Calculated properties

HSE06 predicts that a neutral Sc vacancy (6-fold site) in Sc3Ni4Ge4 (space group Immm) (33-atom cell, from the pure elements) (remark: doubtful: it includes the strain energy of another functional's geometry) has a formation energy of 3.45 eV.
PBEsol predicts that FeCs4O3 (space group P-1, No. 2) has a largest spin moment on one atom of 3.013 μB.
MS2 predicts that barium titanium selenide(11-20) surface (space group P3m1, No. 156) (6.8-Å-thick slab) has an electron affinity of 3.61 eV.
r2SCAN predicts that a N(O) center in TaFeRa2O6 (space group Fm-3m, No. 225) (1 out of 24) (remark: not the ground state) has a net spin moment of the cell of 19 μB and a largest spin moment on one atom of 4.085 μB.
r2SCAN+D3(BJ) predicts that a Tl(Rb) center (site 1 of 2) in VLiRb2Cl6 (space group R-3m, No. 166) (1 out of 8) has a density of states within about 0.4 eV of the Fermi level of 0.200 states/eV per atom, a spin polarisation near the Fermi level of 100 %, a net spin moment of the cell of 8 μB and a largest spin moment on one atom of 1.842 μB.
HSE06 predicts that SnCoMg2(0001) surface (space group P63/mmc, No. 194) (8.6-Å-thick slab) has a density of states within about 0.2 eV of the Fermi level of 0.327 states/eV per atom.
PBEsol gives a Cu(In) center in damiaoite (In2Pt) (1 out of 16) a density of states within about 0.4 eV of the Fermi level of 0.395 states/eV per atom.
MACE-MPA-0 (machine-learned potential) predicts that Au2AgCuBa4O8 (space group I4/mmm, No. 139) has a volume of 18.4 Å³ per atom.
PBEsol predicts that Be8HfZr3 (space group Fmmm) has a computed band gap of 0.00 eV.
PET-MAD-S 1.6+D3(BJ) (machine-learned potential) gives ZnLiNaTe2 (space group P3m1, No. 156) a shear modulus (Hill average) of 18.24 GPa, a Young's modulus (Hill average) of 45.50 GPa, a Poisson's ratio (Hill average) of 0.247, a longitudinal speed of sound in a polycrystal of 3.423 km/s, a transverse speed of sound in a polycrystal of 1.984 km/s and an elastic Debye temperature of 223.8 K.
HSE06 predicts that MoPO4 (space group Cmcm, No. 63) (remark: not the ground state) has a computed widest gap near the Fermi level of 2.340 eV, a computed gap between filled and empty levels of 2.340 eV and a largest spin moment on one atom of 1.993 μB.
HSE06 predicts that Zn4Cd3Te7 (space group R3m, No. 160) has a computed widest gap near the Fermi level of 1.707 eV and a computed gap between filled and empty levels of 1.707 eV.